DFT (PBEsol) gives PbSnO3 (R-3) a lowest optical phonon at the zone centre (negative if imaginary) of 85.48 cm⁻¹.